| Crystal | Symmetry | System | Functional | Remark | Result |
|---|---|---|---|---|---|
| amorphous In-Zn oxide (In:Zn = 2:1) | - | In atom (bonded to 5 O; to 6 O without the defect; 3.01 Å from the defect) at interstitial H (charge -1; as H on metal; nearest metals In at 1.8 Å, In at 1.9 Å, In at 3.0 Å, In at 3.4 Å and Zn at 3.7 Å) | r2SCAN | such values missed their lab check, which had only other elements; a learned potential made the glass; usually not the lowest form at this charge; includes a lasting rearrangement of the glass; the sign means little, as η is near 1 | ¹¹⁵In quadrupolar coupling constant C_Q -180 MHz; asymmetry parameter of the nuclear quadrupole interaction 0.94 |
| interstitial H near the interface of Si3N4 on Si(111) | - | 5.4 Å into the amorphous Si3N4 from interface 1, bonded to 1 N at charge +1, bonded to 1 Si at charge -1 | HISS | one site in one model; its depth differs with its charge; the same calculation in HSE06 missed its lab check | trap energy E_T − E_V for the +1/-1 transition, referenced to the Si valence band 1.17 eV |
| amorphous indium zinc oxide with an atomic In:Zn ratio of 5:1 | - | Zn atom (neighbours O at 1.93, 2.01, 2.04, 2.16 and 2.26 Å; nearest metal Zn at 2.84 Å; 2.36 Å from the defect) at interstitial H (charge +1; as a hydroxyl; nearest metals Zn at 2.4 Å, In at 2.6 Å, Zn at 2.7 Å, In at 2.7 Å and In at 2.8 Å) | LAK ΔSCF on r2SCAN geometries | not checked against measurements; a learned potential made the glass; without the cell's charged background, about 0.2 eV higher per unit of positive charge | Zn 2p BE shift vs. mean Zn BE of the defect-free film 0.38 eV |
| monoclinic hafnia | - | magnesium at the hafnium position (Mg_Hf), charge state +1, 1 unpaired electron, free-carrier scattering neglected, defect concentration 1×10²⁰ cm⁻³, directionally averaged | r2SCAN + T-matrix and Boltzmann transport | this method missed its lab check on dopants that give free carriers; the defect's scattering is probably a little low; leaves out scattering by the defect's spin or reorientation; the host's anharmonic force constants fit less well than usual; rough, as a distortion around the defect is nearly unstable | lattice thermal conductivity at 300 K with defect scattering from force-constant changes only 8.38 W/m-K |
| MoCl5 adsorbed on fluorinated bixbyite Y2O3(111), with 3.1 bridging F per nm² | - | coverage 0.52 per nm², intact | rev-vdW-DF2//r2SCAN+rVV10 | not checked against measurements | E_slab+ads − E_slab − E_ads,free -2.82 eV |
| one Ca atom on free-standing monolayer 1T-PtS2 with two S vacancies, one in each face and as close as they can be | - | - | rev-vdW-DF2 on r2SCAN+rVV10 geometries | not checked against measurements; the empty opening is metastable | permeation barrier across the sheet, referenced to the landing site 2.31 eV |
| bare Ir(111) | - | ordered monolayer of the alcohol C12H26O (R-OH → RO* + ½ H2, R = dodecyl), 4.49 molecules per nm², 2 per cell | r2SCAN+rVV10 on rev-vdW-DF2 geometries | not checked against measurements; a thicker slab probably binds a little more strongly | reaction energy per molecule relative to the uncoated surface and gas-phase molecules (negative = favorable) -1.03 eV |
| gaseous PMe2(NEt2) | - | name: (diethylamino)dimethylphosphine | G0W0@ωB97X-D3(BJ)//ωB97X-D3(BJ) | not checked against measurements | negative of the energy of occupied level 15 relative to vacuum, counted from the highest, degenerate levels grouped 20.8 eV; negative of the energy of occupied level 16 relative to vacuum, counted from the highest, degenerate levels grouped 22.1 eV; negative of the energy of occupied level 17 relative to vacuum, counted from the highest, degenerate levels grouped 22.9 eV; negative of the energy of occupied level 18 relative to vacuum, counted from the highest, degenerate levels grouped 23.7 eV; negative of the energy of occupied level 19 relative to vacuum, counted from the highest, degenerate levels grouped 24.3 eV; negative of the energy of occupied level 20 relative to vacuum, counted from the highest, degenerate levels grouped 27.9 eV |
| layered hexagonal (held flat) AlN with Mg on 8.33% of the cation sites and Ti on 8.33% of the cation sites | - | clamped to the wurtzite phase's (0001) plane at -2% biaxial strain, one quasi-random Al40Mg4Ti4N48 cell | HSE06 on r2SCAN+rVV10 geometries | not checked against measurements | energy difference from the wurtzite film, E − E_film(wurtzite) 472.4 meV per formula unit |
| CuAl2 (copper dialuminide) | #140 | freestanding (101) thin film (t = 1.12 nm), 18 atomic layers, Al termination top and bottom, bulk-truncated d_12(Al–Cu) = 0.34 Å, ordered N adatoms (4.3 nm⁻²) on the top face only, 300 K, I ∥ [010] | PBEsol on rescaled r2SCAN geometries | not checked against measurements; partly reconstructed from the ideal cut | width-normalised Sharvin conductance G_Sh/W 6.74 G₀/nm; conductance per unit cross-section in the ballistic limit 0.464 ×10¹⁵ S/m²; per-area ballistic conductance ratio (G/A)/(G/A)_bulk 0.486; electrical conductivity normalized to the bulk value for the same constant relaxation time 0.245 |
| GaAl3P4 | #215 | lithium at the gallium position (Li_Ga), ordered alloy, elemental reference states for all atomic chemical potentials | rev-vdW-DF2 with HSE06 band edges | not checked against measurements | midgap formation energy 1.40 eV; defect charge state q (E_F at midgap) -2 e |
| monoclinic HfO2(001) between TaC(001) electrodes | - | O atom (bonded to 2 Hf at 1.96 to 1.98 Å with an angle of 107°; 2.3 Å from the defect's centre; 3.4 Å into the monoclinic HfO2(001) from the electrode's outer plane) at an O vacancy (2.1 Å into the monoclinic HfO2(001) from the electrode's outer plane) in a stack | LAK ΔSCF on r2SCAN geometries | atoms' shifts narrowly missed their lab check; one small model of the interface; the stack has a lower, rebuilt form; atoms move off their sites | O 1s binding energy shift with respect to the same atom without the defect -0.71 eV |